Computed values

formula, case, functional, remark, result
amorphous InGaZnO4, "O atom (bonded to 4 In; 3.07 Å from the defect) at an O vacancy (charge 0; the missing O was bonded to 1 In, 1 Ga and 2 Zn; nearest metals In at 1.7 Å, Ga at 1.7 Å, Zn at 2.4 Å, Zn at 2.8 Å and In at 3.6 Å)", DFT-r2SCAN, such values missed their lab check; a learned potential made the glass, quadrupole coupling C_Q of ¹⁷O -2.29 MHz; field-gradient asymmetry η 0.68
"methylated a-SiO2 slab modeling SiOCH, bearing 2.8 Si-CH3 groups and 1.4 OH groups per nm²", "reaction O-H* + Ru(cymene)(chd) → O-Ru(chd)(cymene·H)* (Ru(cymene)(chd) = (1,3-cyclohexadiene)(p-cymene)ruthenium) at a full inhibitor layer of (dimethylamino)trimethylsilane (bound by SiMe3(NMe2) + H* → SiC3H9* + C2H7N; 0.7 per nm²), 1.45 nm² surface unit cell, gas-phase pressure of 10 Pa", transition-state theory on optB88-vdW//r2SCAN+rVV10, "not checked against measurements; an unconfirmed saddle; one patch of a glass that a learned potential made; the product can fall back, so it assumes a further step that takes 1 s; the slab may have a lower form; with estimated vibrations", "log10 of the net rate per site in s⁻¹, ignoring competing reactions (150 °C) -19.3; log10 of the net rate per site in s⁻¹, ignoring competing reactions (250 °C) -18.7; log10 of the net rate per site in s⁻¹, ignoring competing reactions (350 °C) -18.3"